Simulation summary

## monoclinic AuBaF6Ni in No. 5
hybrid DFT (HSE06) results
largest spin moment on one atom: 1.777 μB

## rhombohedral CaCoF6 in No. 166, lattice parameters set to BaCoF6 values
TASK results
largest spin moment on one atom: 3.530 μB

## MgMnSe2 in P-4m2, at 6 GPa
DFT (PBEsol) results
largest spin moment on one atom: 4.210 μB
magnetocrystalline anisotropy (positive for an easy axis): 0.037 meV/atom
magnetocrystalline anisotropy per volume (positive for an easy axis): 0.261 MJ/m³
orbital moment of the most magnetic element: 0.013 μB

## FeNb2O6 in P42/mnm
TASK results
largest spin moment on one atom: 3.816 μB
experiment: FeNb2O6 (Pbcn): ordered moment = 3.87 μB (for Fe, 4.2 K)